{"compound": "MgC2", "space_group": "I4/mmm", "system": "(001) surface, 16.9 Å film", "method": "HSE06@PBE", "ionisation energy [eV]": 7.59}
{"compound": "ZnSiN2", "space_group": "R3m", "system": "(11-20) surface, 9.1 Å film", "method": "LDA", "ionisation energy [eV]": 5.64}
{"compound": "SrLaCuO4", "space_group": "I4mm", "system": "(100) slab, 3.8 Å film", "method": "r2SCAN", "ionisation energy [eV]": 4.36}
{"compound": "ordered GaTe0.5Se0.5", "system": "2D form", "method": "vdW-DF2", "remark": "doubtful", "ionisation energy [eV]": 5.01}